Computed values

Task: estimate the DFT-r2SCAN result for bertrandite Be4Si2O7(OH)2 (remark: signs depend on the cell's orientation).
Answer: electrooptic constant r42 0.21 pm/V

Q: What does DFT-r2SCAN give for zinc blende aluminum nitride (remark: signs depend on the cell's orientation)?
A: The electrooptic constant r41 is 0.78 pm/V.

Q: What does DFT-r2SCAN give for lithium strontium orthosilicate (Li2SrSiO4) (P3_121, No. 152) (remark: signs depend on the cell's orientation)?
A: The electrooptic constant r41 is -0.03 pm/V and the electrooptic constant r11 is 0.02 pm/V.

Q: What does DFT-r2SCAN give for Na2ZnSi2O6 (Fdd2) (remark: signs depend on the cell's orientation)?
A: The electrooptic constant r42 is 0.27 pm/V and the electrooptic constant r51 is 0.06 pm/V.

Q: What does DFT-r2SCAN give for ZnBe3Se4 (P-43m, No. 215) (remark: signs depend on the cell's orientation)?
A: The electrooptic constant r41 is -0.29 pm/V.

Task: estimate the DFT-r2SCAN result for Sr2Si5N8 (Pmn2_1, No. 31) (remark: signs depend on the cell's orientation).
Answer: electrooptic constant r51 -0.06 pm/V

Q: What does DFT-r2SCAN give for ordered Sc0.125Al0.875N (Cm, No. 8) (remark: signs depend on the cell's orientation)?
A: The electrooptic constant r53 is 0.08 pm/V.

Task: estimate the DFT-r2SCAN result for 24R-silicon carbide (R3m, No. 160) (remark: signs depend on the cell's orientation).
Answer: electrooptic constant r33 -0.39 pm/V

Q: What does DFT-r2SCAN give for Sr2Al2SiO7 (P2_1, No. 4) (remark: signs depend on the cell's orientation)?
A: The electrooptic constant r52 is -0.09 pm/V.

Task: estimate the DFT-r2SCAN result for CaInAlF6 (P312, No. 149) (remark: signs depend on the cell's orientation).
Answer: electrooptic constant r22 -0.43 pm/V and electrooptic constant r41 0.33 pm/V

Q: What does DFT-r2SCAN give for ordered BeTe0.5Se0.5 (P-4m2, No. 115) (remark: signs depend on the cell's orientation)?
A: The electrooptic constant r51 is 0.36 pm/V and the electrooptic constant r13 is 0.26 pm/V.

Task: estimate the DFT-r2SCAN result for ordered Ba0.75Sr0.25Si2O2N2 (P1, No. 1) (remark: signs depend on the cell's orientation).
Answer: electrooptic constant r11 0.19 pm/V

Q: What does DFT-r2SCAN give for SrAlON (Pca2_1, No. 29) (remark: signs depend on the cell's orientation)?
A: The electrooptic constant r13 is -0.20 pm/V.

Q: What does DFT-r2SCAN give for magnesium aluminate (MgAl2O4) (P3m1, No. 156) (remark: signs depend on the cell's orientation)?
A: The electrooptic constant r33 is 0.11 pm/V, the electrooptic constant r22 is -0.09 pm/V, the electrooptic constant r51 is -0.08 pm/V and the electrooptic constant r13 is -0.03 pm/V.

Task: estimate the DFT-r2SCAN result for wurtzite Ge0.5Si0.5 (remark: signs depend on the cell's orientation).
Answer: electrooptic constant r33 -0.07 pm/V, electrooptic constant r13 -0.05 pm/V and electrooptic constant r51 -0.04 pm/V

Q: What does DFT-r2SCAN give for Si2(CN2)N2 (Aea2, No. 41) (remark: signs depend on the cell's orientation)?
A: The electrooptic constant r51 is -0.25 pm/V and the electrooptic constant r13 is -0.13 pm/V.

Task: estimate the DFT-r2SCAN result for MgBeSe2 (I-42d) (remark: signs depend on the cell's orientation).
Answer: electrooptic constant r41 0.17 pm/V and electrooptic constant r63 0.10 pm/V

Task: estimate the DFT-r2SCAN result for ordered BeTe0.5S0.5 (I-42d, No. 122) (remark: signs depend on the cell's orientation).
Answer: electrooptic constant r41 -0.33 pm/V

Q: What does r²SCAN and r²SCAN+rVV10 give for MgBe2Te3 (Cc, No. 9) (remark: signs depend on the cell's orientation)?
A: The electrooptic constant r42 is -0.19 pm/V, the electrooptic constant r53 is 0.07 pm/V, the electrooptic constant r31 is -0.06 pm/V and the electrooptic constant r33 is -0.01 pm/V.

Task: estimate the DFT-r2SCAN result for Cu2MgSiSeS3 (Cm, No. 8) (remark: signs depend on the cell's orientation).
Answer: electrooptic constant r13 -0.23 pm/V and electrooptic constant r23 0.21 pm/V

Q: What does r²SCAN and r²SCAN+rVV10 give for magnesium selenide (MgSe) (R3m, No. 160) (remark: signs depend on the cell's orientation)?
A: The electrooptic constant r13 is -0.05 pm/V and the electrooptic constant r51 is 0.01 pm/V.

Q: What does r²SCAN and r²SCAN+rVV10 give for Al3AsSe3 (Cm, No. 8) (remark: signs depend on the cell's orientation)?
A: The electrooptic constant r21 is 0.34 pm/V, the electrooptic constant r62 is 0.27 pm/V and the electrooptic constant r33 is -0.24 pm/V.

Task: estimate the DFT-r2SCAN result for CuMg2AlSe4 (I-42m) (remark: signs depend on the cell's orientation).
Answer: electrooptic constant r63 0.19 pm/V and electrooptic constant r41 -0.10 pm/V

Task: estimate the r²SCAN and r²SCAN+rVV10 result for ordered MgTe0.5Se0.5 (R3m, No. 160) (remark: signs depend on the cell's orientation).
Answer: electrooptic constant r33 -0.39 pm/V